{"formula": "Cd₈Ga₈OP₈S₇", "sg": "No. 1", "xc": "r²SCANh", "enthalpy of formation [eV per atom]": -0.69}
{"formula": "AlCdSbTe", "sg": "No. 160", "xc": "r²SCAN+rVV10", "mass per unit volume [g/cm³]": 5.10, "cohesion energy [eV per atom]": 2.95}
{"formula": "Fe₇Mn₆", "sg": "No. 160", "xc": "r2SCAN meta-GGA", "volume [Å³/atom]": 12.8}
{"formula": "Nb14S5", "sg": "Pnma", "case": "(100) surface", "xc": "r2SCAN meta-GGA", "adsorption energy of intact H₂O (r²SCAN) [eV]": -0.89}
{"formula": "F₆PbZn", "sg": "No. 148", "xc": "r²SCAN+rVV10", "mass per unit volume [g/cm³]": 6.07, "decomposition energy ΔE_d (compound minus competing phases) [meV atom⁻¹]": -22, "cohesion energy [eV per atom]": 3.58}
{"formula": "Ge₃O₉Sb₂", "sg": "No. 176", "xc": "r²SCAN+rVV10", "energy cost of exfoliation per unit area (ΔE_exf) [meV/Å²]": 44.5}
{"formula": "ordered Mn₃Ge₀.₅Si₀.₅", "sg": "No. 123", "xc": "r2SCAN meta-GGA", "largest atom-resolved magnetic moment [μB]": 3.55, "net magnetization [T]": 0.26, "magnitude of the spin polarization at the Fermi level [%]": 70, "energy of the lowest non-ferromagnetic order relative to the ferromagnetic state [meV per magnetic atom]": -193}
{"formula": "HfTi2Ge", "sg": "Cmcm", "xc": "DFT (PBEsol)", "B_0 [GPa]": 135}
{"formula": "Ca4CeN4", "sg": "C2/m", "xc": "r2SCAN meta-GGA", "calculated bandgap energy [eV]": 0.63}
{"formula": "BeMgP₄Si₂", "sg": "No. 82", "xc": "HSE06 hybrid DFT", "calculated E_g^dir [eV]": 1.96, "mass per unit volume [g/cm³]": 2.37, "decomposition energy ΔE_d (compound minus competing phases) [meV atom⁻¹]": 55}
{"formula": "LaO₆PdSb", "sg": "No. 149", "xc": "r2SCAN meta-GGA", "mass per unit volume [g/cm³]": 6.19, "decomposition energy ΔE_d (compound minus competing phases) [meV atom⁻¹]": -38, "cohesion energy [eV per atom]": 4.98}
{"formula": "perovskite InLaO₃", "xc": "DD-r²SCANH with spin-orbit coupling", "calculated bandgap energy [eV]": 5.24}
{"formula": "ILa₅Sb₄(010) surface", "sg": "No. 71", "xc": "r²SCAN+rVV10", "surface energy [J/m2]": 0.63}
{"formula": "Ba3NiO4", "sg": "R-3c", "xc": "HSEsol", "calculated E_g^dir [eV]": 3.54, "mass per unit volume [g/cm³]": 6.24, "decomposition energy ΔE_d (compound minus competing phases) [meV atom⁻¹]": 22}
{"formula": "Au₃Ti", "sg": "No. 59", "xc": "r2SCAN meta-GGA", "shear modulus [GPa]": 53, "tensile modulus [GPa]": 142}
{"formula": "Al₃C₄Y₅", "sg": "No. 127", "xc": "r²SCAN+rVV10", "net magnetic moment μ [μ_B/atom]": 0.00}